Crystal & Case & Theory & Valence band maximum below the vacuum level [eV] \\
\hline
BSe & 2D form, 2L, θ = 180°, Se atop Se & HSE06+D3 & 6.13 \\